Computed values

According to r²SCAN+U, MnV2SbO8 (Cmmm) has a Sb 5p PDOS per atom integrated over occupied states of 1.0, an occupied Sb 5p band center relative to the valence band maximum of -6.29 eV, an O 2p PDOS per atom integrated over occupied states of 5.0 and an occupied O 2p band center relative to the valence band maximum of -4.00 eV.
According to DFT (r2SCAN), BaRhZn2 (Cmcm) has a Ba 5p PDOS per atom integrated over occupied states of 6.0, a normalized first moment of the occupied Ba 5p projected density of states about EF of -13.91 eV, a Rh 4d PDOS per atom integrated over occupied states of 9.0, a normalized first moment of the occupied Rh 4d projected density of states about EF of -2.07 eV, a Zn 3d PDOS per atom integrated over occupied states of 10 and a normalized first moment of the occupied Zn 3d projected density of states about EF of -7.27 eV.
According to DFT (r2SCAN), YPO4 (P2_1/c) has an Y 4d PDOS per atom integrated over occupied states of 1.1, an occupied Y 4d band center relative to the valence band maximum of -3.36 eV, a P 3p PDOS per atom integrated over occupied states of 1.0, an occupied P 3p band center relative to the valence band maximum of -5.03 eV, an O 2p PDOS per atom integrated over occupied states of 5.0 and an occupied O 2p band center relative to the valence band maximum of -2.69 eV.
At the DFT (r2SCAN) level, Nb4InC2Sb (P-6m2) shows a C 2p PDOS per atom integrated over occupied states of 3.2, a normalized first moment of the occupied C 2p projected density of states about EF of -4.68 eV, a Sb 5s PDOS per atom integrated over occupied states of 1.5, a normalized first moment of the occupied Sb 5s projected density of states about EF of -10.36 eV, a Sb 5p PDOS per atom integrated over occupied states of 3.4 and a normalized first moment of the occupied Sb 5p projected density of states about EF of -4.14 eV.
At the DFT (r2SCAN) level, La2Zn7Sn (P-4m2) shows a La 5d PDOS per atom integrated over occupied states of 2.8, a normalized first moment of the occupied La 5d projected density of states about EF of -1.86 eV, a La 4f PDOS per atom integrated over occupied states of 0.2, a normalized first moment of the occupied La 4f projected density of states about EF of -1.42 eV, a Zn 3d PDOS per atom integrated over occupied states of 10 and a normalized first moment of the occupied Zn 3d projected density of states about EF of -7.34 eV.
At the r²SCAN+U level, PbMn2F8 (I-42m) shows a F 2p PDOS per atom integrated over occupied states of 5.6 and an occupied F 2p band center relative to the valence band maximum of -3.55 eV.
According to DFT (r2SCAN), cubic Laves phase HfZn2 has a Hf 5d PDOS per atom integrated over occupied states of 3.6, a normalized first moment of the occupied Hf 5d projected density of states about EF of -1.88 eV, a Zn 3d PDOS per atom integrated over occupied states of 9.9 and a normalized first moment of the occupied Zn 3d projected density of states about EF of -7.53 eV.
According to r²SCAN+U, NiRhAsO6 (P-31c) has an As 4p PDOS per atom integrated over occupied states of 1.1, a normalized first moment of the occupied As 4p projected density of states about EF of -6.48 eV, an O 2p PDOS per atom integrated over occupied states of 4.9 and a normalized first moment of the occupied O 2p projected density of states about EF of -3.86 eV.
At the r²SCAN+rVV10 level, Ba3AcInS6 (R-3c) shows an Ac 5f PDOS per atom integrated over occupied states of 0.5, an occupied Ac 5f band center relative to the valence band maximum of -2.17 eV, a S 3p PDOS per atom integrated over occupied states of 5.0 and an occupied S 3p band center relative to the valence band maximum of -1.26 eV.
At the DFT (r2SCAN) level, La7Ni5In6Ge3 (P-6) shows a Ge 4p PDOS per atom integrated over occupied states of 3.0 and a normalized first moment of the occupied Ge 4p projected density of states about EF of -2.23 eV.
At the DFT (r2SCAN) level, FeRh5Al4 (P4/mmm) shows a Fe 3d PDOS per atom integrated over occupied states of 6.4, a normalized first moment of the occupied Fe 3d projected density of states about EF of -4.05 eV, a Rh 4d PDOS per atom integrated over occupied states of 8.5, a normalized first moment of the occupied Rh 4d projected density of states about EF of -3.47 eV, an Al 3p PDOS per atom integrated over occupied states of 2.1 and a normalized first moment of the occupied Al 3p projected density of states about EF of -4.75 eV.
At the DFT (r2SCAN) level, NbNiP (Pnma) shows a Nb 4d PDOS per atom integrated over occupied states of 4.5, a normalized first moment of the occupied Nb 4d projected density of states about EF of -3.36 eV, a Ni 3d PDOS per atom integrated over occupied states of 8.8, a normalized first moment of the occupied Ni 3d projected density of states about EF of -2.81 eV, a P 3p PDOS per atom integrated over occupied states of 3.7 and a normalized first moment of the occupied P 3p projected density of states about EF of -5.75 eV.
At the DFT (r2SCAN) level, LaY2MgC (P4/mmm) shows a C 2p PDOS per atom integrated over occupied states of 3.4 and a normalized first moment of the occupied C 2p projected density of states about EF of -1.79 eV.
At the DFT (r2SCAN) level, KNaV2O6 (C2/c) shows a K 3p PDOS per atom integrated over occupied states of 6.0, an occupied K 3p band center relative to the valence band maximum of -10.63 eV, a V 3d PDOS per atom integrated over occupied states of 3.0, an occupied V 3d band center relative to the valence band maximum of -2.73 eV, an O 2p PDOS per atom integrated over occupied states of 4.8 and an occupied O 2p band center relative to the valence band maximum of -1.71 eV.
At the DFT (r2SCAN) level, YAuIn (P-62m) shows an Y 4d PDOS per atom integrated over occupied states of 2.1, a normalized first moment of the occupied Y 4d projected density of states about EF of -2.52 eV, an Au 5d PDOS per atom integrated over occupied states of 9.5, a normalized first moment of the occupied Au 5d projected density of states about EF of -5.26 eV, an In 5s PDOS per atom integrated over occupied states of 1.2 and a normalized first moment of the occupied In 5s projected density of states about EF of -6.04 eV.
According to DFT (r2SCAN), BaAu2GaAl (I-4m2) has a Ga 4p PDOS per atom integrated over occupied states of 2.5, a normalized first moment of the occupied Ga 4p projected density of states about EF of -3.17 eV, an Al 3p PDOS per atom integrated over occupied states of 2.3 and a normalized first moment of the occupied Al 3p projected density of states about EF of -3.18 eV.